Computed values

At the r2SCAN+rVV10 level, amorphous aluminum hafnium oxynitride (Hf/(Al+Hf) = 0.38, N/(N+O) = 0.19) (remark: a learned potential made the glass) shows a harmonic cV at 500 K of 0.500 J/g·K and a harmonic cV at 600 K of 0.522 J/g·K.
According to r2SCAN+rVV10, a-Hf₀.₅₅Al₀.₁₇Ti₀.₁₅Sr₀.₁₃O₁.₇₈₅ (remark: a learned potential made the glass) has a dens. of 7.155 g/cm^3, a Young's modulus of elasticity of 128.120 GPa, an average cation CN of 6.159, a mean bond distance of 2.134 Å and a formation energy of -3.564 eV per atom.
According to r2SCAN+rVV10, amorphous silicon magnesium calcium oxynitride (Mg/(Si+Mg+Ca) = 0.27, Ca/(Si+Mg+Ca) = 0.09, N/(N+O) = 0.23) (remark: a learned potential made the glass) has a harmonic cV at 500 K of 0.979 J/g·K and a harmonic cV at 600 K of 1.04 J/g·K.
At the r2SCAN with HSE06's shift level, amorphous silicon magnesium oxynitride (Mg/(Si+Mg) = 0.18, N/(N+O) = 0.14) (remark: a learned potential made the glass) shows a calculated Tauc-plot optical bandgap of 6.116 eV and a refractive index (633 nm) of 1.589.
According to r2SCAN+rVV10, amorphous Si59Ca26B15 oxynitride with 39% N (remark: a learned potential made the glass) has a harmonic cV at 500 K of 0.951 J/g·K and a harmonic cV at 600 K of 1.01 J/g·K.
At the r2SCAN+rVV10 level, a-Nb₀.₆₃Ti₀.₃₇O₂.₃₁₅ (remark: a learned potential made the glass) shows a harmonic cV at 500 K of 0.641 J/g·K and a harmonic cV at 600 K of 0.665 J/g·K.
At the r²SCAN level, amorphous SiO2 (remark: a learned potential made the glass) shows a static permittivity relative to vacuum, εr(ω → 0) of 3.80 and an optical dielectric constant of 2.14.
According to r2SCAN+rVV10, a-P₀.₀₉Se₀.₉₁ (remark: a learned potential made the glass; this method failed its lab check; its conductivities tend to be low) has a thermal conductivity at 300 K from Allen-Feldman theory of 0.135 W m⁻¹ K⁻¹ and a thermal diffusivity coefficient at 300 K of 0.105 mm²/s.